We ran r²SCAN on Sn5O2(PO4)2 (P-1) and found that its static dielectric constant ε0 is 10.0. When Rb2Pt(CN)4 (rubidium platinocyanide) (Imma) is calculated with r²SCAN, the static dielectric constant ε0 is 5.0. When CrF4Mn (P21/c) is calculated with r2SCAN+U and HSE06, the static dielectric constant ε0 is 6.8. When LaYO3 (lanthanum yttriate) (Ibca) is calculated with r²SCAN, the static dielectric constant ε0 is 16.1. As measured, LaYO3 (Pnma) has a static permittivity of 29 (film, La2O3 and Y2O3 combined 1:1). We ran r²SCAN on Y2P4O13 (C2221) and found that its static dielectric constant ε0 is 6.6. We ran r2SCAN and HSE06 on BaGeO6Ru (P312) and found that its static dielectric constant ε0 is 14.9. We ran r2SCAN+rVV10 and HSE06 on Ca5MnSe6 (C2/m) and found that its static dielectric constant ε0 is 13.7. We ran r2SCAN+U and HSE06 on NiSeO4 (nickel(II) selenate) (Cmcm) and found that its static dielectric constant ε0 is 6.7. We ran r2SCAN+U and HSE06 on rhodonite (MnSiO3) (P-1) and found that its static dielectric constant ε0 is 9.0. When it is measured, the static permittivity is 7.1 (rhodonite). We ran r2SCAN and r2SCAN+rVV10 on Cd5Se4Te (P3m1) and found that its static dielectric constant ε0 is 9.9. We ran r2SCAN+U and HSE06 on LaCrO3 (Pm-3m) and found that its static dielectric constant ε0 is 61.6. When SrLaCuTe3 (Cmcm) is calculated with r2SCAN and r2SCAN+rVV10, the static dielectric constant ε0 is 15.3. When AuF6Rh (R-3) is calculated with r2SCAN and HSE06, the static dielectric constant ε0 is 10.9. When CsGdMnSe3 (Cmcm) is calculated with r2SCAN+rVV10 and HSE06, the static dielectric constant ε0 is 9.8. We ran r2SCAN and r2SCAN+rVV10 on BBa3PS7 (Pnma) and found that its static dielectric constant ε0 is 11.3. We ran r2SCAN and r2SCAN+rVV10 on AgBiSSe (P63mc) (remark: has imaginary modes) and found that its static dielectric constant ε0 is 53.3. We ran r²SCAN on Bi4O11V2 (Cm) and found that its static dielectric constant ε0 is 34.7. Experimentally, Bi4O11V2 (phase not stated) has a static permittivity of 63 (ceramic, combustion-synthesised). We ran r²SCAN on PtP2O7 (P-1) and found that its static dielectric constant ε0 is 6.2. We ran r²SCAN on BaCr2O8Sr (R-3) and found that its static dielectric constant ε0 is 9.9. We ran r²SCAN on K2Na4Be2O5 (P42/mnm) and found that its static dielectric constant ε0 is 6.7. When antifluorite dilithium sulfide is calculated with r²SCAN, the static dielectric constant ε0 is 7.2. We ran r2SCAN and r2SCAN+rVV10 on HgCN2 (mercuric cyanamide) (P21/c) and found that its static dielectric constant ε0 is 11.2. We ran r2SCAN+U and HSE06 on AlNiO4Sc (Imma) and found that its static dielectric constant ε0 is 10.7. When C3Sc4 (I-43d) is calculated with r²SCAN, the static dielectric constant ε0 is 52.0.